{"compound": "AuAl2Te4", "space_group": "P-3m1", "method": "r2SCAN+rVV10", "cell volume per atom [A^3/atom]": 30.4}
{"compound": "cubic platinum arsenide (Pt9As8)", "space_group": "#225", "method": "r2SCAN+rVV10", "cell volume per atom [A^3/atom]": 19.5}
{"compound": "cubic MoSeI", "space_group": "#216", "system": "H interstitial defect", "method": "the study of a defect (r2SCAN+rVV10, against HSE06's band edges)", "defect formation enthalpy at mid-gap E_F under the growth conditions most favourable to the defect [eV]": 2.00}
{"compound": "NaNbSeS", "space_group": "P-6m2", "method": "HSE", "theoretical band-gap energy [eV]": 0.95}
{"compound": "monoclinic calcium aluminum tantalum oxide (Ca4AlTaO8)", "space_group": "#14", "method": "r²SCAN", "cell volume per atom [A^3/atom]": 12.3}
{"compound": "triclinic Ba12MoSn4P10Cl", "space_group": "#1", "method": "r2SCAN+rVV10", "volumetric mass density [g/cm3]": 4.73, "decomposition energy (negative if stable) [meV atom⁻¹]": 221, "crystal binding energy relative to isolated atoms [eV per atom]": 3.96}
{"compound": "monoclinic niobium molybdenum oxide (Nb2Mo3O14)", "space_group": "#8", "method": "r2SCAN+rVV10", "bulk modulus B [GPa]": 84}
{"compound": "hexagonal Mn2GeC", "space_group": "#194", "method": "r²SCAN", "largest atom-resolved magnetic moment [Bohr magnetons]": 2.10, "J_s [T]": 0.00, "magnitude of the spin polarisation P at the Fermi energy [%]": 0.00, "energy advantage of parallel spin alignment over the best alternative arrangement [meV per magnetic atom]": -62}